First-principles data

Task: estimate the OFR2 result for SrCaAu2Bi2 [P3m1] (1 + 1 superlattice).
Answer: density of states within about 0.4 eV of the Fermi level 0.130 states/eV per atom

Q: What does HSE06+D3 give for Al2 Br2 S1 Se1 [Pm]?
A: The mean distance from Br to its nearest neighbour is 2.229 Å.

Q: What does WC give for ZrTiS2 [Pmma] (1 + 1 superlattice)?
A: The density of states within about 0.4 eV of the Fermi level is 0.540 states/eV per atom.

Task: estimate the DFT-PBEsol result for Mn1 Ta5 [Cmmm].
Answer: volume 16.5 Å³ per atom